Calculated properties

With HSE06 on r²SCAN geometries, we obtain for a Ga atom (bonded to 5 O; 3.65 Å from the defect) at interstitial H (charge -1; as H on metal; nearest metals Ga at 1.7 Å, Zn at 1.8 Å, Zn at 2.1 Å, Zn at 3.3 Å and Ga at 3.7 Å) in amorphous InGaZnO4 with a low mass density of 5.53 g cm⁻³ (remark: such values missed their lab check; a learned potential made the glass; usually not the lowest form at this charge; includes a lasting rearrangement of the glass) a C_Q (e²qQ/h) of ⁷¹Ga of -26.1 MHz.